Relaxed structures from a DFT study of the etch step (*N)2(*NH)Si(NH2) + HF(g) + NH3(g) → (*N)2(*NH)SiF + NH3(g) + NH3(g) (HF replacing NH2, with NH3 as the proton's relay) on amorphous Si3N4 with 4.3 NH2 and 4.3 NH per nm²

They can include metastable forms, forms that only their symmetry keeps from distorting, and reference structures, such as a clean host or a free molecule. Many lattices were held, and may come from another functional. Learned potentials proposed many of the starting structures, and made any amorphous part.

A slab (1 F, 32 H, 47 N and 31 Si atoms), relaxed in r2SCAN+rVV10 with the first 39 atoms held:
111
Lattice="10.7284 0 0 0.5929 10.8538 0 0 0 25" pbc="T T F"
H 2.188 4.547 6
H 5.754 2.33 6.18
H 10.494 4.261 6.169
H 3.997 7.335 6.398
H 6.981 8.052 6.418
H 3.483 2.948 6.589
H 6.258 10.457 6.727
H 5.228 4.859 6.786
Si 1.007 4.577 6.898
H 1.956 8.568 7.009
H 10.335 1.802 7.179
N 3.734 6.919 7.282
Si 5.192 1.868 7.478
N 3.711 2.662 7.536
N 8.811 6.255 7.483
H 2.967 10.382 7.474
N 5.474 0.144 7.553
H 8.732 0.884 7.606
H 11.187 8.916 7.608
N 0.959 6.191 7.706
Si 7.428 7.49 7.714
N 8.138 0.096 7.828
Si 4.791 5.75 7.882
Si 2.231 7.385 7.867
N 10.335 8.554 8.019
N 1.193 3.546 8.275
Si 10.277 6.88 8.401
N 3.258 10.443 8.433
Si 10.619 2.415 8.501
N 6.178 6.616 8.522
Si 6.697 0.455 8.707
N 6.376 2.136 8.839
Si 2.889 3.427 8.774
Si 9.291 9.658 8.783
Si 8.696 4.95 8.914
N 7.897 8.588 8.904
N 9.094 3.269 8.985
N 3.942 4.813 9.137
N 2.371 7.853 9.543
Si 2.261 0.792 9.618
N 0.54 1.139 9.562
Si 3.489 9.259 9.631
Si 7.495 3.032 9.837
N 9.796 5.968 9.781
N 7.275 4.743 9.889
N 3.079 2.257 9.994
N 4.983 8.631 10.006
Si 6.643 8.919 10.044
Si 6.429 6.205 10.22
N 7.102 10.534 10.341
N 9.643 10.526 10.315
Si 3.932 5.085 10.826
N 3.416 10.555 10.816
Si 10.52 0.274 10.895
Si 1.975 7.051 11.098
N 7.027 7.598 11.113
N 5.014 6.278 11.245
N 2.306 5.329 11.287
Si 10.015 5.746 11.436
N 7.794 2.468 11.457
Si 8.422 10.341 11.517
Si 3.661 2.445 11.615
N 4.647 3.782 11.594
Si 4.728 7.938 11.623
N 0.956 9.688 11.618
N 0.385 7.037 11.748
N 10.505 4.115 11.794
N 3.042 7.98 12.138
N 4.736 1.266 12.246
N 10.489 1.36 12.271
Si 9.429 2.767 12.27
Si 4.378 10.705 12.27
Si 1.425 4.232 12.36
Si 10.634 8.558 12.389
N 8.968 8.858 12.353
Si 6.46 1.763 12.545
H 5.119 3.986 12.474
N 8.708 6.019 12.501
N 2.221 2.7 12.566
Si 7.913 7.519 12.577
N 5.256 9.279 12.601
Si 2.153 9.351 12.813
N 7.381 0.381 12.898
Si 1.279 1.391 13.235
H 8.568 5.327 13.228
N 2.928 10.817 13.325
H 5.723 9.13 13.489
N 6.21 2.905 13.806
H 7.867 10.712 13.776
N 9.067 3.208 13.916
N 0.88 8.734 13.867
N 1.282 4.815 14.002
H 0.827 5.719 14.079
N 7.108 7.64 14.072
H 7.031 3.376 14.168
H 9.847 3.711 14.331
H 1.068 7.921 14.443
H 8.81 2.439 14.526
H 5.556 2.641 14.529
H 2.159 4.856 14.512
H 6.694 6.844 14.531
H 7.348 8.402 14.711
N 0.858 1.673 14.902
H 0.733 2.658 15.118
H 10.661 9.766 15.109
F 7.778 10.045 15.414
H 9.962 0.484 15.515
H 1.608 1.322 15.49
H 8.961 10.277 15.583
N 10.15 10.42 15.74
H 10.398 10.201 16.699

A slab (28 H, 46 N and 31 Si atoms), relaxed in r2SCAN+rVV10 with the first 39 atoms held:
105
Lattice="10.7284 0 0 0.5929 10.8538 0 0 0 25" pbc="T T F"
H 2.188 4.547 6
H 5.754 2.33 6.18
H 10.494 4.261 6.169
H 3.997 7.335 6.398
H 6.981 8.052 6.418
H 3.483 2.948 6.589
H 6.258 10.457 6.727
H 5.228 4.859 6.786
Si 1.007 4.577 6.898
H 1.956 8.568 7.009
H 10.335 1.802 7.179
N 3.734 6.919 7.282
Si 5.192 1.868 7.478
N 3.711 2.662 7.536
N 8.811 6.255 7.483
H 2.967 10.382 7.474
N 5.474 0.144 7.553
H 8.732 0.884 7.606
H 11.187 8.916 7.608
N 0.959 6.191 7.706
Si 7.428 7.49 7.714
N 8.138 0.096 7.828
Si 4.791 5.75 7.882
Si 2.231 7.385 7.867
N 10.335 8.554 8.019
N 1.193 3.546 8.275
Si 10.277 6.88 8.401
N 3.258 10.443 8.433
Si 10.619 2.415 8.501
N 6.178 6.616 8.522
Si 6.697 0.455 8.707
N 6.376 2.136 8.839
Si 2.889 3.427 8.774
Si 9.291 9.658 8.783
Si 8.696 4.95 8.914
N 7.897 8.588 8.904
N 9.094 3.269 8.985
N 3.942 4.813 9.137
N 2.371 7.853 9.543
Si 2.262 0.795 9.617
N 0.541 1.136 9.557
Si 3.484 9.262 9.63
Si 7.498 3.028 9.839
N 9.795 5.97 9.783
N 7.276 4.741 9.897
N 3.079 2.26 9.997
N 4.979 8.625 9.996
Si 6.637 8.919 10.037
Si 6.423 6.2 10.215
N 7.103 10.532 10.344
N 9.648 10.521 10.315
Si 3.924 5.09 10.826
N 3.424 10.559 10.811
Si 10.531 0.267 10.898
Si 1.965 7.061 11.102
N 7.032 7.591 11.099
N 5.012 6.282 11.249
N 2.299 5.336 11.283
Si 10.028 5.747 11.438
N 7.793 2.455 11.458
Si 8.428 10.336 11.509
Si 3.653 2.448 11.623
N 4.639 3.787 11.6
Si 4.701 7.944 11.612
N 0.966 9.676 11.609
N 10.508 4.114 11.786
N 11.108 7.046 11.755
N 3.035 7.986 12.143
N 4.738 1.269 12.25
N 10.498 1.357 12.263
Si 9.445 2.758 12.272
Si 4.375 10.705 12.268
Si 1.426 4.235 12.364
Si 10.639 8.571 12.419
N 8.962 8.858 12.368
Si 6.456 1.77 12.545
H 5.114 4 12.475
N 8.736 6.034 12.524
Si 7.916 7.515 12.54
N 2.216 2.7 12.574
N 5.258 9.275 12.587
Si 2.142 9.358 12.839
N 7.386 0.381 12.897
H 8.493 5.295 13.174
Si 1.278 1.387 13.264
N 2.94 10.817 13.325
H 5.782 9.127 13.445
H 7.896 10.68 13.737
N 6.23 2.898 13.818
N 9.086 3.189 13.922
N 0.862 8.789 13.87
N 1.297 4.841 13.996
N 7.028 7.643 14.03
H 0.95 5.794 14.056
H 7.068 3.321 14.203
H 6.346 6.914 14.216
H 9.845 3.757 14.295
H 8.978 2.385 14.533
H 5.522 2.692 14.509
H 2.158 4.782 14.528
H 0.967 8.122 14.62
H 7.63 7.725 14.842
N 0.852 1.651 14.906
H 0.734 2.608 15.212
H 1.44 1.145 15.553

A slab (1 F, 32 H, 47 N and 31 Si atoms), relaxed in r2SCAN+rVV10 with the first 39 atoms held:
111
Lattice="10.7284 0 0 0.5929 10.8538 0 0 0 25" pbc="T T F"
H 2.188 4.547 6
H 5.754 2.33 6.18
H 10.494 4.261 6.169
H 3.997 7.335 6.398
H 6.981 8.052 6.418
H 3.483 2.948 6.589
H 6.258 10.457 6.727
H 5.228 4.859 6.786
Si 1.007 4.577 6.898
H 1.956 8.568 7.009
H 10.335 1.802 7.179
N 3.734 6.919 7.282
Si 5.192 1.868 7.478
N 3.711 2.662 7.536
N 8.811 6.255 7.483
H 2.967 10.382 7.474
N 5.474 0.144 7.553
H 8.732 0.884 7.606
H 11.187 8.916 7.608
N 0.959 6.191 7.706
Si 7.428 7.49 7.714
N 8.138 0.096 7.828
Si 4.791 5.75 7.882
Si 2.231 7.385 7.867
N 10.335 8.554 8.019
N 1.193 3.546 8.275
Si 10.277 6.88 8.401
N 3.258 10.443 8.433
Si 10.619 2.415 8.501
N 6.178 6.616 8.522
Si 6.697 0.455 8.707
N 6.376 2.136 8.839
Si 2.889 3.427 8.774
Si 9.291 9.658 8.783
Si 8.696 4.95 8.914
N 7.897 8.588 8.904
N 9.094 3.269 8.985
N 3.942 4.813 9.137
N 2.371 7.853 9.543
Si 2.26 0.793 9.618
N 0.54 1.147 9.573
Si 3.486 9.26 9.632
Si 7.493 3.032 9.845
N 9.798 5.966 9.783
N 7.272 4.742 9.886
N 3.085 2.256 9.987
N 4.978 8.63 10.019
Si 6.641 8.91 10.04
Si 6.427 6.202 10.219
N 7.096 10.526 10.328
N 9.639 10.541 10.317
Si 3.933 5.091 10.825
N 3.409 10.554 10.815
Si 10.518 0.284 10.908
Si 1.972 7.058 11.105
N 7.047 7.583 11.093
N 5.012 6.285 11.249
N 2.306 5.335 11.279
Si 10.024 5.741 11.434
N 7.783 2.481 11.479
Si 8.409 10.335 11.505
Si 3.669 2.45 11.602
N 4.66 3.789 11.6
Si 4.712 7.942 11.635
N 0.954 9.686 11.603
N 10.511 4.115 11.82
N 0.384 7.04 11.763
N 4.735 1.263 12.211
N 3.031 7.988 12.153
N 10.497 1.362 12.302
Si 9.419 2.758 12.3
N 8.955 8.859 12.349
Si 4.376 10.705 12.261
Si 1.436 4.243 12.367
Si 10.622 8.569 12.388
N 2.236 2.711 12.549
H 5.105 4.027 12.484
N 8.689 5.995 12.48
Si 6.451 1.751 12.562
Si 7.906 7.509 12.565
N 5.265 9.28 12.605
Si 2.137 9.367 12.821
N 7.349 0.354 12.886
Si 1.31 1.415 13.249
N 2.931 10.823 13.325
H 8.841 5.562 13.382
H 5.672 9.156 13.525
H 7.702 10.636 13.704
N 6.135 2.781 13.916
N 0.838 8.81 13.871
N 8.996 2.967 13.972
N 1.368 4.835 14.006
H 0.861 5.707 14.116
N 7.134 7.555 14.072
H 8.487 3.816 14.186
H 5.279 2.515 14.389
H 2.279 4.953 14.439
H 6.599 6.784 14.44
H 6.894 2.815 14.583
H 9.803 2.9 14.587
H 0.977 8.071 14.551
H 9.051 0.783 14.67
H 7.211 8.365 14.697
H 10.371 10.153 14.832
N 0.929 1.817 14.893
H 1.119 2.797 15.095
F 7.436 9.959 15.339
N 9.718 10.817 15.282
H 8.654 10.368 15.391
H 1.445 1.241 15.547
H 9.531 0.27 16.158

A slab (1 F, 32 H, 47 N and 31 Si atoms), relaxed in r2SCAN+rVV10 with the first 39 atoms held:
111
Lattice="10.7284 0 0 0.5929 10.8538 0 0 0 25" pbc="T T F"
H 2.188 4.547 6
H 5.754 2.33 6.18
H 10.494 4.261 6.169
H 3.997 7.335 6.398
H 6.981 8.052 6.418
H 3.483 2.948 6.589
H 6.258 10.457 6.727
H 5.228 4.859 6.786
Si 1.007 4.577 6.898
H 1.956 8.568 7.009
H 10.335 1.802 7.179
N 3.734 6.919 7.282
Si 5.192 1.868 7.478
N 3.711 2.662 7.536
N 8.811 6.255 7.483
H 2.967 10.382 7.474
N 5.474 0.144 7.553
H 8.732 0.884 7.606
H 11.187 8.916 7.608
N 0.959 6.191 7.706
Si 7.428 7.49 7.714
N 8.138 0.096 7.828
Si 4.791 5.75 7.882
Si 2.231 7.385 7.867
N 10.335 8.554 8.019
N 1.193 3.546 8.275
Si 10.277 6.88 8.401
N 3.258 10.443 8.433
Si 10.619 2.415 8.501
N 6.178 6.616 8.522
Si 6.697 0.455 8.707
N 6.376 2.136 8.839
Si 2.889 3.427 8.774
Si 9.291 9.658 8.783
Si 8.696 4.95 8.914
N 7.897 8.588 8.904
N 9.094 3.269 8.985
N 3.942 4.813 9.137
N 2.371 7.853 9.543
Si 2.264 0.798 9.609
N 0.543 1.136 9.55
Si 3.477 9.261 9.636
Si 7.493 3.038 9.833
N 9.806 5.95 9.788
N 7.268 4.742 9.88
N 3.079 2.261 9.993
N 4.977 8.651 10.023
Si 6.638 8.919 10.033
Si 6.423 6.205 10.219
N 7.1 10.535 10.339
N 9.644 10.537 10.31
Si 3.915 5.096 10.822
N 3.41 10.566 10.808
Si 10.539 0.254 10.883
Si 1.957 7.064 11.115
N 7.021 7.603 11.091
N 5.005 6.284 11.234
N 2.294 5.336 11.297
N 7.8 2.487 11.47
Si 10 5.758 11.463
Si 8.422 10.345 11.503
Si 3.66 2.455 11.611
N 4.652 3.791 11.586
Si 4.718 7.938 11.628
N 0.96 9.67 11.6
N 11.093 7.055 11.753
N 10.488 4.126 11.896
N 3.039 7.989 12.149
N 4.735 1.265 12.229
N 10.521 1.351 12.248
Si 9.452 2.734 12.23
Si 4.371 10.702 12.252
Si 1.435 4.27 12.432
Si 10.619 8.575 12.422
N 8.938 8.878 12.362
H 5.093 4.037 12.467
N 8.665 6.024 12.478
Si 6.435 1.793 12.55
N 2.239 2.718 12.575
Si 7.884 7.522 12.556
N 5.277 9.28 12.616
Si 2.129 9.351 12.837
N 7.392 0.414 12.89
Si 1.315 1.402 13.226
H 8.565 5.472 13.335
N 2.94 10.816 13.318
H 5.39 9.064 13.6
H 7.801 10.67 13.685
N 6.189 2.837 13.872
N 0.85 8.799 13.873
N 9.082 2.822 14.003
N 1.374 4.852 14.046
N 7.013 7.493 14.039
H 8.438 2.063 14.239
H 6.743 3.628 14.206
H 0.681 5.54 14.345
H 5.319 2.744 14.376
H 8.654 3.727 14.403
H 9.984 2.581 14.493
H 2.264 5.083 14.472
H 7.116 6.609 14.543
H 0.932 8.046 14.546
H 7.108 8.268 14.679
N 0.831 1.837 14.836
F 7.884 4.875 14.877
H 1.33 2.639 15.205
H 0.817 1.076 15.503
H 9.273 5.977 15.509
H 9.672 7.558 15.539
N 10.056 6.625 15.649
H 10.335 6.544 16.622

A slab (1 F, 32 H, 47 N and 31 Si atoms), relaxed in r2SCAN+rVV10 with the first 39 atoms held:
111
Lattice="10.7284 0 0 0.5929 10.8538 0 0 0 25" pbc="T T F"
H 2.188 4.547 6
H 5.754 2.33 6.18
H 10.494 4.261 6.169
H 3.997 7.335 6.398
H 6.981 8.052 6.418
H 3.483 2.948 6.589
H 6.258 10.457 6.727
H 5.228 4.859 6.786
Si 1.007 4.577 6.898
H 1.956 8.568 7.009
H 10.335 1.802 7.179
N 3.734 6.919 7.282
Si 5.192 1.868 7.478
N 3.711 2.662 7.536
N 8.811 6.255 7.483
H 2.967 10.382 7.474
N 5.474 0.144 7.553
H 8.732 0.884 7.606
H 11.187 8.916 7.608
N 0.959 6.191 7.706
Si 7.428 7.49 7.714
N 8.138 0.096 7.828
Si 4.791 5.75 7.882
Si 2.231 7.385 7.867
N 10.335 8.554 8.019
N 1.193 3.546 8.275
Si 10.277 6.88 8.401
N 3.258 10.443 8.433
Si 10.619 2.415 8.501
N 6.178 6.616 8.522
Si 6.697 0.455 8.707
N 6.376 2.136 8.839
Si 2.889 3.427 8.774
Si 9.291 9.658 8.783
Si 8.696 4.95 8.914
N 7.897 8.588 8.904
N 9.094 3.269 8.985
N 3.942 4.813 9.137
N 2.371 7.853 9.543
N 0.543 1.136 9.55
Si 2.264 0.798 9.609
Si 3.477 9.261 9.636
Si 7.493 3.038 9.833
N 9.807 5.949 9.788
N 7.269 4.743 9.881
N 3.081 2.261 9.993
N 4.977 8.649 10.022
Si 6.638 8.919 10.034
Si 6.423 6.205 10.219
N 7.1 10.535 10.339
N 9.643 10.538 10.309
Si 3.915 5.096 10.822
N 3.412 10.566 10.808
Si 10.539 0.255 10.882
Si 1.957 7.065 11.115
N 7.022 7.602 11.091
N 5.005 6.284 11.235
N 2.293 5.336 11.296
N 7.799 2.487 11.47
Si 10.001 5.759 11.462
Si 8.422 10.346 11.502
Si 3.66 2.455 11.612
N 4.652 3.792 11.586
Si 4.716 7.939 11.628
N 0.96 9.671 11.599
N 11.093 7.056 11.752
N 10.488 4.126 11.897
N 4.735 1.266 12.232
N 10.52 1.351 12.248
Si 9.452 2.735 12.23
N 3.038 7.99 12.15
Si 4.37 10.703 12.254
Si 1.436 4.27 12.431
Si 10.619 8.576 12.42
N 8.938 8.879 12.359
H 5.096 4.036 12.467
N 8.667 6.025 12.478
Si 6.435 1.793 12.551
N 2.238 2.718 12.574
Si 7.886 7.523 12.555
N 5.276 9.281 12.614
Si 2.128 9.351 12.838
N 7.393 0.415 12.891
Si 1.314 1.403 13.226
H 8.571 5.476 13.338
N 2.938 10.816 13.318
H 5.406 9.064 13.597
H 7.804 10.668 13.685
N 6.192 2.84 13.872
N 0.846 8.802 13.873
N 9.083 2.824 14.004
N 1.38 4.852 14.046
N 7.021 7.5 14.041
H 8.437 2.068 14.242
H 6.748 3.63 14.204
H 0.691 5.545 14.343
H 5.327 2.744 14.382
H 8.661 3.731 14.404
H 9.985 2.579 14.493
H 2.273 5.087 14.463
H 7.117 6.613 14.541
H 0.925 8.05 14.547
H 7.142 8.27 14.684
N 0.831 1.839 14.835
F 7.893 4.881 14.879
H 1.327 2.644 15.202
H 0.822 1.079 15.505
H 9.279 5.987 15.514
H 9.694 7.564 15.611
N 10.069 6.622 15.672
H 10.362 6.493 16.636

A slab (28 H, 46 N and 31 Si atoms), relaxed in r2SCAN+rVV10 with the first 39 atoms held:
105
Lattice="10.7284 0 0 0.5929 10.8538 0 0 0 25" pbc="T T F"
H 2.188 4.547 6
H 5.754 2.33 6.18
H 10.494 4.261 6.169
H 3.997 7.335 6.398
H 6.981 8.052 6.418
H 3.483 2.948 6.589
H 6.258 10.457 6.727
H 5.228 4.859 6.786
Si 1.007 4.577 6.898
H 1.956 8.568 7.009
H 10.335 1.802 7.179
N 3.734 6.919 7.282
Si 5.192 1.868 7.478
N 3.711 2.662 7.536
N 8.811 6.255 7.483
H 2.967 10.382 7.474
N 5.474 0.144 7.553
H 8.732 0.884 7.606
H 11.187 8.916 7.608
N 0.959 6.191 7.706
Si 7.428 7.49 7.714
N 8.138 0.096 7.828
Si 4.791 5.75 7.882
Si 2.231 7.385 7.867
N 10.335 8.554 8.019
N 1.193 3.546 8.275
Si 10.277 6.88 8.401
N 3.258 10.443 8.433
Si 10.619 2.415 8.501
N 6.178 6.616 8.522
Si 6.697 0.455 8.707
N 6.376 2.136 8.839
Si 2.889 3.427 8.774
Si 9.291 9.658 8.783
Si 8.696 4.95 8.914
N 7.897 8.588 8.904
N 9.094 3.269 8.985
N 3.942 4.813 9.137
N 2.371 7.853 9.543
Si 2.263 0.795 9.617
N 0.541 1.136 9.558
Si 3.484 9.262 9.63
Si 7.498 3.028 9.839
N 9.795 5.969 9.783
N 7.276 4.741 9.897
N 3.08 2.26 9.997
N 4.978 8.625 9.997
Si 6.637 8.919 10.038
Si 6.423 6.199 10.214
N 7.103 10.531 10.344
N 9.649 10.521 10.315
Si 3.924 5.09 10.826
N 3.425 10.56 10.811
Si 10.532 0.266 10.899
Si 1.964 7.061 11.102
N 7.033 7.59 11.097
N 5.012 6.282 11.249
N 2.299 5.336 11.283
Si 10.028 5.746 11.439
N 7.795 2.454 11.458
Si 8.428 10.337 11.508
Si 3.655 2.448 11.623
N 4.641 3.787 11.599
Si 4.7 7.944 11.612
N 0.965 9.674 11.606
N 10.508 4.112 11.786
N 11.108 7.046 11.755
N 3.035 7.984 12.144
N 4.739 1.268 12.251
N 10.502 1.356 12.265
Si 9.447 2.755 12.274
Si 4.374 10.705 12.269
Si 1.427 4.234 12.364
Si 10.638 8.57 12.418
N 8.961 8.858 12.367
Si 6.457 1.769 12.546
H 5.118 4.001 12.473
N 8.739 6.034 12.527
Si 7.916 7.514 12.539
N 2.22 2.702 12.575
N 5.258 9.275 12.587
Si 2.14 9.357 12.838
N 7.39 0.382 12.897
H 8.488 5.292 13.17
Si 1.281 1.39 13.266
N 2.938 10.816 13.325
H 5.779 9.125 13.446
H 7.897 10.677 13.734
N 6.23 2.897 13.818
N 9.086 3.187 13.924
N 0.859 8.793 13.869
N 1.298 4.844 13.994
N 7.024 7.64 14.028
H 0.945 5.795 14.05
H 7.068 3.319 14.207
H 6.344 6.909 14.211
H 9.846 3.754 14.295
H 8.984 2.382 14.536
H 5.516 2.698 14.504
H 2.162 4.794 14.523
H 0.962 8.13 14.625
H 7.624 7.721 14.841
N 0.862 1.676 14.905
H 0.793 2.639 15.204
H 1.407 1.138 15.564
